Simulation summary

Within LDA, CdCu3S3Se (space group #25) (remark: doubtful: it includes the strain energy of another functional's geometry) is found to have a formation energy of -0.30 eV/atom.
Within HSE06, Sc4P3S (space group Cmmm) is found to have a volume of 18.4 Å³/atom.